First-principles data

compound, system, method, remark, result
non-crystalline SiO2 with 4.1 surface OH groups per square nanometer, "reaction O-H* + RuCpEt(CO)2 → O-RuEt(CO)2* + CpH (RuCpEt(CO)2 = dicarbonyl(cyclopentadienyl)(ethyl)ruthenium) at a full inhibitor layer of bis(dimethylamino)dimethylsilane (bound by SiMe2(NMe2)2 + H* → SiC4H12N* + C2H7N; 2.1 per nm²), less one molecule per cell,, surface cell area 1.45 nm²", r²SCAN+rVV10, one patch of a glass that a learned potential made; the reference layer relaxed to a lower form; the slab has a lower form, Bader charge of the reacting O atom at the transition state -1.45 e; Bader charge of the reacting H atom at the transition state 0.38 e; Bader charge of the reacting Ru atom at the transition state 0.95 e; Bader charge of the reacting C atom at the transition state -0.16 e
pristine TiN(100), "reaction [C2H5S]* + Ru(EtCp)2 → EtCp* + [C2H5S]Ru(EtCp) (Ru(EtCp)2 = bis(ethylcyclopentadienyl)ruthenium) at a full inhibitor layer of ethanethiol (bound by EtSH → C2H5S* + ½ H2; 5.0 per nm²), at a gas pressure of 10 Pa, in a 1.78 nm² simulation cell", transition-state theory on optB88-vdW//r²SCAN+rVV10, not checked against measurements; a higher saddle may lie on the way; no saddle was found; the products lie above the transition state; with estimated vibrations, log10 of the reaction probability per collision (250 °C) -34.4
Cu(111) (clean surface), "reaction [C5H7O2]* + HfCp(OMe)3 → OMe* + [C5H7O2]Hf(C5H5)(OMe)2* (HfCp(OMe)3 = (cyclopentadienyl)trimethoxohafnium) at a full inhibitor layer of acetylacetone (enol) (bound by Hacac → C5H7O2* + ½ H2; 2.7 per nm²), surface cell area 1.48 nm²", rev-vdW-DF2//r²SCAN+rVV10, not checked against measurements; a higher saddle may lie on the way; an unconfirmed saddle, transition-state energy (relative to the separated reactants) 0.48 eV; activation barrier (from the adsorbed state) 0.93 eV
bare Ru(10-10), "reaction MoCl5 → MoCl4* + Cl* at a full inhibitor layer of aniline (bound by aniline → C6H6N* + ½ H2; 3.3 per nm²), 0.92 nm² cell, gas at 10 Pa", transition-state theory on optB88-vdW//r²SCAN+rVV10, "not checked against measurements; each molecule is taken to wait as the bound ion; its electronic state is in doubt; r2SCAN+rVV10's magnetism here may be an artefact; the adsorbed precursor is ionized, so this holds only at about one per cell; the inhibitors move aside, over an unknown barrier; with estimated vibrations", log10 of the rate constant of the reaction from the adsorbed state in s⁻¹ (400 °C) 3.5
(2×1)-O/W(110) with 1/2 ML of O at 3-fold sites, "reaction Ru(tmm)(CO)3 → Ru(tmm)(CO)2* + CO* (Ru(tmm)(CO)3 = tricarbonyl(trimethylenemethane)ruthenium) at a full inhibitor layer of (dimethylamino)trimethylsilane (bound by SiMe3(NMe2) → SiC3H9* + C2H6N*; 1.2 per nm²), less one molecule per cell,, surface cell area 1.70 nm²", r²SCAN+rVV10, "not checked against measurements; from a constrained structure, not a true saddle; other bonds change too; the top may be a constrained point on the way into the layer", "transition-state energy (relative to the separated reactants) -0.41 eV; shift of the transition-state energy by the inhibitor (inhibited less uninhibited surface, each at its best site) 0.50 eV"
non-crystalline HfO2 with 6.7 surface OH groups per square nanometer, "reaction SiMe3(NEt2) → SiMe3* + NEt2* (with one of the surface's OH pulled off it and onto the Si, so that the unit has no bond to the surface; SiMe3(NEt2) = (diethylamino)trimethylsilane), at a gas pressure of 10 Pa, in a 1.19 nm² simulation cell", transition-state theory on HSE06-D3(BJ)//r²SCAN+rVV10, r2SCAN+rVV10 missed its lab check on sticking probabilities; one patch of a glass that a learned potential made; with estimated vibrations, log10 of the rate constant of the reaction from the adsorbed state in s⁻¹ (250 °C) -5.2
amorphous Si3N4 with 4.3 NH2 and 4.3 NH per nm², "reaction N-H* + Ru(EtCp)(dmpd) → N-Ru(dmpd)* + EtCpH (Ru(EtCp)(dmpd) = (2,4-dimethylpentadienyl)(ethylcyclopentadienyl)ruthenium) at a full inhibitor layer of acetic acid (bound by AcOH + NH2* → C2H3O2* + NH3; 4.3 per nm²), 1.16 nm² cell, gas at 10 Pa", transition-state theory on rev-vdW-DF2//r²SCAN+rVV10, not checked against measurements; a spectator ligand has slipped on or left its metal; its edge-sharing tetrahedra may be unusually reactive; one patch of a glass that a learned potential made; the slab has a lower form; with estimated vibrations, "log10 of the net rate per site in s⁻¹, ignoring competing reactions (150 °C) -34.7; log10 of the net rate per site in s⁻¹, ignoring competing reactions (250 °C) -28.4; log10 of the net rate per site in s⁻¹, ignoring competing reactions (350 °C) -24.2"
amorphous Al2O3 with 7.2 F per nm², "reaction Mo(PhEt)2 → Mo(PhEt)* + PhEt (Mo(PhEt)2 = bis(ethylbenzene)molybdenum), 2.22 nm² cell, gas at 10 Pa", transition-state theory on r²SCAN+rVV10, this method missed its lab check on sticking probabilities; a higher saddle may lie on the way; a lower path may exist; one patch of a glass that a learned potential made; the saddle covers only part of the step; the slab has a lower form, Arrhenius activation energy of the reaction from the adsorbed state (250 °C) 2.33 eV; log10 of the prefactor of the reaction from the adsorbed state in s⁻¹ (250 °C) 13.7; log10 of the rate constant of the reaction from the adsorbed state in s⁻¹ (250 °C) -8.8; log10 of the reverse rate constant in s⁻¹ (250 °C) 11.8